Simulation summary

Q: What does r²SCAN with semicore states give for an O atom (bonded to 1 Ga and 2 Zn at 1.78 to 1.97 Å) in amorphous InGaZnO4 of low density (4.75 g/cm³) (defect-free, quenched sample 1) (remark: such values missed their lab check; a learned potential made the glass)?
A: The ¹⁷O NMR quadrupolar coupling parameter C_Q is 5.51 MHz.